First-principles data

hexagonal SrCuBi in P-6m2; rMS-RPBEl; density of states within about 0.2 eV of the Fermi level 0.256 states/eV per atom; mean Fermi velocity 3.868 10⁵ m/s